Calculated properties

[r2SCAN] AgAu4Zn4 (space group No. 87): number of electrons in occupied 4d states per Ag atom = 9.9, centre of gravity of the occupied Ag 4d states with respect to the Fermi energy = -4.94 eV, number of electrons in occupied 5d states per Au atom = 9.8, centre of gravity of the occupied Au 5d states with respect to the Fermi energy = -4.90 eV, number of electrons in occupied 3d states per Zn atom = 10, centre of gravity of the occupied Zn 3d states with respect to the Fermi energy = -7.84 eV
[r²SCAN+rVV10] TlScSnCl6 (space group P312): average Tl Bader charge = 0.79 e, average Sc Bader charge = 2.01 e, average Sn Bader charge = 1.37 e, average Cl Bader charge = -0.70 e
[r²SCAN+U] Cs4BaPu3O12 (space group No. 148): Bader volume averaged over Cs sites = 30.3 Å³, Bader volume averaged over Ba sites = 23.1 Å³, Bader volume averaged over Pu sites = 14.5 Å³, Bader volume averaged over O sites = 14.8 Å³
[r²SCAN+rVV10] La2NiCuBi4 (space group No. 115): V_zz(La) = -2.01 ×10²¹ V/m², electric field gradient asymmetry η at the lanthanum nucleus = 0.84, absolute value of eQV_zz/h at the lanthanum nucleus = 10.0 MHz, highest-frequency La NQR line = 1.99 MHz, V_zz(Cu) = 0.32 ×10²¹ V/m², electric field gradient asymmetry η at the copper nucleus = 0.00
[r2SCAN] Y2UPuP4 (space group P2/m): U–P nearest-neighbor distance = 2.82 Å, Y–P nearest-neighbor distance = 2.84 Å, Pu–P nearest-neighbor distance = 2.86 Å
[r2SCAN] Cr3Mn (space group No. 123): average imaginary part of the interband relative permittivity (800–2500 nm) = 22
[r2SCAN] TiCrMn2 (space group No. 225): Bader volume averaged over Ti sites = 10.8 Å³, Bader volume averaged over Cr sites = 13.8 Å³, Bader volume averaged over Mn sites = 15.6 Å³
[r2SCAN] Pd5In2Ga (space group Pbam): interband ε_2 at 0.5 eV = 79, interband ε_2 at 0.75 eV = 85, interband ε_2 at 1 eV = 49, interband ε_2 at 1.25 eV = 31, interband ε_2 at 1.5 eV = 22, interband ε_2 at 2 eV = 13
[r2SCAN] TbCuSnS3 (space group P21/m) (remark: 4f levels left out): energy above the hull (EAH) = 31 meV/atom, ρ = 5.46 g/cm³, E_form (SOC) = -1.204 eV/atom
[r2SCAN] NbPtSi (space group No. 62): electronic DOS at the Fermi energy = 0.49 per eV per atom
[r²SCAN+rVV10] C15H10Cl2N4O2 (space group P-1): computed E_gap = 2.79 eV
[r2SCAN] Sr2Pt3AgIn4 (space group P-4m2): enthalpy of formation = -0.69 eV/atom
[HSE06] CsRbHfO3 (space group No. 63): computed direct band gap = 4.85 eV, computed energy gap including spin-orbit interaction = 4.82 eV, computed direct gap E_g,dir with spin-orbit coupling included = 4.83 eV
[r²SCAN+rVV10] C17H8Fe2O5 (space group No. 2): electron effective mass for density of states calculations = 11 m_e, effective density of states in the conduction band at 300 K = 9.2e+20 cm^-3, energy difference between the first and second conduction bands = 0.00 eV, valence-band hole effective mass = 15 m_e, density-of-states mass m_d* for holes = 9.5 m_e, effective density of states in the valence band at 300 K = 7.4e+20 cm^-3
[r2SCAN] Ti6GaGe (space group No. 187): first-neighbor distance r(Ti–Ti) = 2.76 Å, Ti–Ga nearest-neighbor distance = 2.80 Å, Ti–Ge nearest-neighbor distance = 2.80 Å
[r2SCAN] Sr2Ni3N2 (space group No. 64): net magnetic moment μ = 0.00 μB/atom